According to r²SCAN, cubic RbYbBr3 (rubidium ytterbium bromide) (Pm-3m) has a bulk modulus of 26 GPa. At the MGGAC level, Hf2SnSSe5 (P3m1) (-1% biaxial strain in the (0001) plane) shows an effective mass of electrons of 0.47 m_0. At the SG4 level, trigonal Cs2CeBr6 (cesium cerium bromide) (P-3m1) shows a bulk modulus of 8 GPa. According to r²SCAN, tetragonal LuNiSi (lutetium nickel silicide) (I41md) has a bulk modulus of 124 GPa. At the HSE level, rhombohedral Ga2BaP2O7 (R32) (remark: doubtful: the cell's symmetry or starting geometry may have kept it from a lower structure) shows a formation enthalpy of -2.1 eV atom⁻¹. At the HSE level, triclinic intermetallic Rh4Cu6NiRu (P-1) shows a calculated band gap of 0.0 eV. According to HSEsol, tetragonal FePd5Sb (iron palladium antimonide) (P4/mmm) ([110] axis strained uniaxially by -1.5%) has a DOS near EF (about ±0.4 eV) of 0.202 states/eV per atom and a maximum local spin moment of 3.927 μ_B. According to SevenNet-l3i5 (machine-learned potential), orthorhombic silver selenide (Cmcm) (remark: doubtful: it relaxed to a cell whose proportions differ from the given one's by over 8%) has a G_VRH of 7.63 GPa, a modulus of elasticity (Hill average) of 20.61 GPa, a Poisson's ratio (Hill) of 0.350, a longitudinal sound velocity vl (polycrystalline) of 2.259 km/s, a vt (polycrystal) of 1.085 km/s and a θD^el of 123.9 K. When Ag2Se (P212121) is measured, the Debye temperature is 141 K (298 K).